First-principles data

formula; space group; method; bulk modulus [GPa]
Cu17Sc2; P63/mmc, hexagonal; r2SCAN meta-GGA; 141